Compound; Space group; System; Theory; Remark; E_form of the lowest-energy stoichiometric antisite pair [eV]
MnAgSn; F-43m; elements: metals; r²SCAN; -; 0.61
CdGaSbTe; R3m; elements: metals; r²SCAN+rVV10; -; 0.38
K2AgAs; Cmcm; elements: metals; r²SCANh; -; 1.84
ScMn6GaGe5; P-6m2; -; r²SCAN; -; 0.05
Sc5Pb3; P63/mcm; -; r²SCAN; -; 3.32
CdBeSe2; Pna21; -; r²SCAN+rVV10; -; 0.67
NbMo2Si6; I4/mmm; -; r²SCAN; -; 0.16
FeTe2; Pa-3; -; r²SCAN; another defect is cheaper; 3.32
Pd4GaGe; Pnma; -; r²SCAN; -; -0.02
Cu5Al6; Immm; -; r²SCAN; -; 0.89
Sm3AgN; Imma; -; r²SCAN; -; 3.29
AgZn2InTe4; I-4; elements: metals; r²SCAN+rVV10; -; 0.20
Ba19In9N9; C2/m; -; r²SCAN+rVV10; -; 0.69
defect chalcopyrite zinc aluminum telluride; -; -; r²SCAN+rVV10; -; 0.30
Cu2GaAlSe4; I-4; -; r²SCAN; -; -0.01
Li2MgSi; P-43m; -; r²SCAN; -; 0.18
ScAsS; Pnma; elements: metals; r²SCAN; -; 3.13
Na8Sr; I4/mmm; -; r²SCAN; -; 0.05
lithium gadolinium molybdate (LiGdMo2O8); P2/c; -; r²SCAN; -; 1.03
AgMg2GaS4; I-42m; -; r²SCAN+rVV10; -; 0.52
CuZn2AlSe4; I-42m; -; r²SCAN; -; 0.28
Y2CuTe; Cmcm; -; r²SCAN; -; 1.23
Ni3Si4; Pnma; elements: metals; r²SCAN; -; 0.77
KCuHfS3; Cmcm; -; HSE06; -; 2.11
Fe2Co5Ni5; Pmm2; elements: metals; r²SCAN; -; -0.01
Ni7Pt4; P-1; -; r²SCAN; -; -0.08
Sc7Au2Te2; Imm2; -; r²SCAN+rVV10; -; 1.30
wolframite-type scandium niobate; P2/c; -; HSE06; -; 0.93
VMoAs2; Pmc21; -; r²SCAN; -; -0.04
Y3SnSe2; C2/c; -; r²SCAN+rVV10; -; 6.63
PuFeAl4; Pmma; -; r²SCAN; -; 1.80
AgCdInS3; C222; elements: metals; r²SCAN+rVV10; -; 0.25